Computed values

Boltzmann equation in r2SCAN, with Ru's mass set to 55.9 run on FeRuP8 [C2], temperature: 300, mass of: Ru, mass: 55.9 finished: κ_l,avg (300 K, BTE, r2SCAN, mass of one element modified) = 32.45 W/m-K, phonon thermal conductivity κ_ph in the highest-κ direction at 300 K, from the Boltzmann equation with r2SCAN and a modified mass for one element = 38.87 W/m-K, κ_lat along the lowest-conductivity axis (T = 300 K, BTE, r²SCAN, mass of one atomic species changed) = 27.23 W/m-K, κ_lat anisotropy ratio (max/min) at 300 K from the r2SCAN phonon BTE with mass substitution on a single element = 1.43, orientationally averaged lattice thermal conductivity κ_l at 300 K with monoisotopic elements and mass substitution on one species (Peierls–Boltzmann equation, r2SCAN) = 32.95 W/m-K, mean relative phonon linewidth at 300 K (BTE, r2SCAN, one element's mass changed) = 0.23 %